Computed values

compound  system  theory  remark  result
bare Ru(0001)  reaction Ru(C6H6)(chd) → C12H13Ru* + H* (by C-H scission; Ru(C6H6)(chd) = (benzene)(1,3-cyclohexadiene)ruthenium) at a full inhibitor layer of (dimethylamino)trimethylsilane (bound by SiMe3(NMe2) → SiC5H14N* + ½ H2; 1.9 per nm²), less one molecule per cell,, 1.57 nm² cell, gas at 10 Pa  transition-state theory on r2SCAN+rVV10  not checked against measurements; a higher saddle may lie on the way; assumes that the H is carried off; with estimated vibrations  log10 of net reaction events per site per second at 150 °C, disregarding competing reactions 4.2; log10 of net reaction events per site per second at 250 °C, disregarding competing reactions 4.2; log10 of net reaction events per site per second at 350 °C, disregarding competing reactions 4.1
a-Si3N4 with 4.3 NH2/nm² and 4.3 NH/nm²  reaction Mo(CO)6 → Mo(CO)5* + CO at a full inhibitor layer of acetic acid (bound by AcOH + NH2* → C2H3O2* + NH3; 4.3 per nm²), less one molecule per cell,, 1.16 nm² cell, gas at 10 Pa  transition-state theory on rev-vdW-DF2//r2SCAN+rVV10  not checked against measurements; its edge-sharing tetrahedra may be unusually reactive; one patch of a glass that a learned potential made; the slab has a lower form; with estimated vibrations  log10 of net reaction events per site per second at 150 °C, disregarding competing reactions -10.9; log10 of net reaction events per site per second at 250 °C, disregarding competing reactions -8.9; log10 of net reaction events per site per second at 350 °C, disregarding competing reactions -7.5
clean W(110)  reaction [C2H3O2]* + WCl5 → Cl* + [C2H3O2]WCl4* at a full inhibitor layer of acetic acid (bound by AcOH → C2H3O2* + ½ H2; 7.4 per nm²), less one molecule per cell,, 1.48 nm² cell, gas at 10 Pa  transition-state theory on optB88-vdW//r2SCAN+rVV10  not checked against measurements; a structure isn't fully relaxed; an upper limit; each molecule is taken to wait as the bound ion; from a constrained structure, not a true saddle; the adsorbed precursor is ionized, so this holds only at about one per cell; the final products' energy is unknown; the true top may be higher; with estimated vibrations  log10 of net reaction events per site per second at 250 °C, disregarding competing reactions -9.7; log10 of net reaction events per site per second at 400 °C, disregarding competing reactions -7.6; log10 of net reaction events per site per second at 550 °C, disregarding competing reactions -6.2
OH-terminated amorphous SiO2 (4.1 OH nm⁻²)  reaction C2H3O2* + NH3 → AcOH + NH2* at a full inhibitor layer of acetic acid (bound by AcOH + OH* → C2H3O2* + H2O; 3.4 per nm²), 1.45 nm² cell, gas at 10 Pa  transition-state theory on rev-vdW-DF2//r2SCAN+rVV10  r2SCAN+rVV10 missed its lab check on layers' densities and losses; a higher saddle may lie on the way; one patch of a glass that a learned potential made; the loss may only thin the layer; the slab has a lower form  log10 of net reaction events per site per second at 150 °C, disregarding competing reactions -3.5; log10 of net reaction events per site per second at 250 °C, disregarding competing reactions -2.9; log10 of net reaction events per site per second at 350 °C, disregarding competing reactions -2.4; log10 of net reaction events per site per second at 450 °C, disregarding competing reactions -2.1